First-principles data

crystal; symmetry; theory; result
defect pyrochlore PbTcO₃; -; r²SCAN; mean atomic spin moment of technetium including its induced spin density 2.51 μB
GaVSe₃; P2₁/m, No. 11; r2SCAN+rVV10; mean atomic spin moment of vanadium including its induced spin density 2 μB
PdCrTaO₆; P4₂nm, No. 102; r2SCAN+U; mean atomic spin moment of chromium including its induced spin density 3 μB
Rb₃Nb₂Br₉; P6₃/mmc, No. 194; r2SCAN+rVV10; mean atomic spin moment of niobium including its induced spin density 1 μB
K₂Mn(SO₄)F₃; Pbcn, No. 60; r2SCAN+U; mean atomic spin moment of manganese including its induced spin density 4 μB